First-principles data

Within r2SCAN+rVV10+SOC, ordered Ba$_{0.5}$Sr$_{0.5}$Sn$_{2}$As$_{2}$ (P2/m, No. 10) is found to have an average volume per atom of 28.3 A^3/atom. Within DFT (LDA), CBiO3 (R-3m) is found to have an average volume per atom of 12.8 A^3/atom. SrNa6F8 (R-3) was studied in DFT-r2SCAN, where its average volume per atom equals 13.8 A^3/atom. Li$_{3}$Ag$_{2}$AuAt$_{6}$ (P31m, No. 157) was studied in DFT-PBEsol, where its average volume per atom equals 35.6 A^3/atom. Within r2SCAN+D3(BJ), WMo3Se8 (P-6m2) (+1.5% uniaxial strain along [11-20]) is found to have an average volume per atom of 20.7 A^3/atom. intermetallic FeNi$_{3}$Al$_{4}$ (P4/mmm, No. 123) (biaxially strained by +2.4% in the (100) plane) was studied in DFT-r2SCAN, where its average volume per atom equals 12.0 A^3/atom. intermetallic Ta$_{2}$V$_{3}$Fe (R$\bar{3}$m, No. 166) was studied in PET-OMat-S (machine-learned potential), where its average volume per atom equals 14.6 A^3/atom. Within DFT-PBEsol, MgCN$_{2}$ (R$\bar{3}$m, No. 166) (biaxially strained by -2% in the (0001) plane) is found to have an average volume per atom of 10.5 A^3/atom.